Computed values

Compound; Symmetry; Case; Method; Result
BaSr2IrO5; Immm; -; r2SCAN meta-GGA; K_0 123 GPa
silver copper indium telluride (AgCuIn2Te4); I-4; -; r2SCAN+rVV10 shifted to the HSE06 gap; "long-wavelength index of refraction 3.14; electronic part of the relative permittivity (ε_el) 9.83; refractive index n (λ = 589 nm) 3.84; optical birefringence (λ → ∞) 0.041; birefringence (λ = 589 nm) 0.103; direct-transition absorption onset at α = 1 × 10⁴ cm⁻¹ 0.99 eV"
cesium bismuth cadmium chloride (CsBiCdCl6); P312; -; r2SCAN+rVV10; calculated smallest direct gap including spin–orbit coupling (SOC) 3.34 eV
Tl3AtBr2; Immm; -; r2SCAN+rVV10; "avg. Bader charge (Tl) 0.62 e; avg. Bader charge (At) -0.50 e; avg. Bader charge (Br) -0.68 e"
CaEuO2H2Cl2; P3m1; europium-151 Mössbauer spectra; r2SCAN meta-GGA; "isomer shift at Eu nuclei (EuF3 standard) -12.6 mm/s; nuclear quadrupole coupling constant of europium 18.58 mm/s; principal EFG component V_zz at the Eu site 14.8 ×10²¹ V/m²; electric field gradient asymmetry η at the europium nucleus 0.00"
sodium actinium plutonium selenide (Na2AcPuSe4); P2/m; -; r2SCAN+rVV10; "300 K effective density of valence-band states N_V 1e+20 cm^-3; separation of the two highest valence bands in the VBM spin channel 0.02 eV; energy spacing ΔE between the α- and β-spin valence-band tops 1.09 eV"
LaFeAl11 intermetallic; C2/m; -; r2SCAN meta-GGA; "avg. Bader charge (La) 1.27 e; avg. Bader charge (Fe) -2.01 e; avg. Bader charge (Al) 0.07 e"
ReIr2 intermetallic; Cmcm; -; r2SCAN meta-GGA; "wavelength of the dip in R(λ) 560 nm; reflectance at the local minimum of the reflection spectrum 60 %"
PbCd2Ni2O6; C2/m; -; r2SCAN+U; separation of the two highest valence bands in the VBM spin channel 0.00 eV
cesium sodium tungsten bromide (CsNaWBr6); P-31c; -; r2SCAN+U+rVV10; "mean Bader atomic volume of cesium 39.5 Å3; mean Bader atomic volume of sodium 9.4 Å3; mean Bader atomic volume of tungsten 14.5 Å3; mean Bader atomic volume of bromine 40.1 Å3"
sodium thallium bromide (Na2TlBr5); Cmcm; -; r2SCAN+rVV10; "m_h* (∥ c) 0.26 mₑ; m_h* along b 6.8 mₑ; m*_h,a 39 mₑ"
CaIrIn2Ga2 intermetallic; Pmma; -; r2SCAN meta-GGA; "4s-projected electron count per Ga site in the occupied bands 1.1; occupied Ga 4s band center relative to the Fermi level -6.55 eV; 4p-projected electron count per Ga site in the occupied bands 2.1; occupied Ga 4p band center relative to the Fermi level -3.74 eV"